Computed values

At the scalar-relativistic Hartree-Fock level, an isolated pair of neutral I and Re atoms (lowest electronic state found, head-on collision, by centre-of-mass energy) (remark: not checked against measurements) shows a distance of closest approach (at 300 eV) of 1.019 Å, a distance of closest approach (at 1000 eV) of 0.758 Å and a distance of closest approach (at 3000 eV) of 0.557 Å.

According to CCSD(T)//ωB97X-D3(BJ), gaseous AlMe2 (name: dimethylaluminium) has an adiabatic ionization energy of 6.17 eV.

At the harmonic transition-state theory on r2SCAN+rVV10//rev-vdW-DF2 level, the surface step CHCHCHCH(CH)O* + O* → CHCHCHCH(C)O* + OH* on the (111) face of molybdenum (remark: the same calculation in rev-vdW-DF2 missed its lab check on barriers) shows a log10 of the forward rate constant in s⁻¹ (200 °C, per site at unit coverages) of 2.3, a log10 of the forward rate constant in s⁻¹ (300 °C, per site at unit coverages) of 4.2, a log10 of the forward rate constant in s⁻¹ (400 °C, per site at unit coverages) of 5.6 and a log10 of the backward rate constant in s⁻¹ (300 °C, per site at unit coverages) of 3.5.

At the CCSD(T)//PBE0-D3(BJ) level, the gas-phase reaction GaH2(OiPr) → GaH + iPrOH (remark: not checked against measurements) shows an activation enthalpy at 298 K (one step) of 233.6 kJ/mol.